At the DFT-r2SCAN level, Ba2SiO2S2 in P21/m shows a mean distance from the Si site to its 2 nearest neighbours of 1.633 Å.

At the DFT-r2SCAN level, Cs4MgCdSi2 in C2/m shows a mean distance from the Si site to its 2 nearest neighbours of 2.565 Å.